Simulation summary

Task: estimate the DFT-r2SCAN result for a Ga atom (bonded to 4 O; 3.30 Å from the defect) at an O vacancy holding one H (charge +1; as H on metal; the missing O was bonded to 1 Ga and 2 Zn; nearest metals Ga at 1.7 Å, Zn at 2.2 Å, Zn at 2.3 Å, Ga at 3.2 Å and Ga at 3.4 Å) in amorphous InGaZnO4 (remark: not checked against measurements; a learned potential made the glass; without the cell's charged background, about 0.2 eV higher per unit of positive charge; with the core hole its sign may differ).
Answer: ΔEB(Ga 1s, initial state) with respect to the pristine-film Ga average -0.03 eV and initial-state ΔBE(Ga 1s) vs. the same atom without the defect 0.17 eV